crystal & system & method & remark & adsorption energy before reaction (negative if bound) [eV] & reaction energy with both reactants and products at infinite separation [eV] & reaction energy to the adsorbed product state, referenced to the separated reactants, before desorption [eV] & energy needed to release the adsorbed product into the gas phase [eV] \\
\hline
H-passivated Si(001)-(2×1) with +1.5% biaxial in-plane strain & reaction Si3H8(g) + H* → SiH3* + Si2H6(g) (exchange with a surface group; the molecule's Si atom gives one of its own H atoms to the leaving group, and takes the surface's) at a surface Si atom, surface supercell of 2.44 nm² & ωB97M-V//r2SCAN+rVV10 & not checked against measurements & -0.63 & -0.27 & -0.62 & 0.35 \\